reaction Rh(C2H4)2(acac)(g) + 8 H2O(g) → Rh(s) + 2 C2H4(g) + 5 CO2(g) + 23/2 H2(g), acac: acetylacetonate by ωB97M(2) with measured sublimation enthalpies (remark: the same calculation in ωB97M-V missed its lab check) => reaction enthalpy at 298 K 3.52 eV
the reaction TiCl4(g) + 2 SiHCl3(g) + 4 H2(g) → TiSi2(s) + 10 HCl(g) by ωB97M(2) with measured sublimation enthalpies and rev-vdW-DF2's formation energy of the solid (remark: the same calculation in ωB97M-V missed its lab check) => reaction enthalpy at 298 K 6.81 eV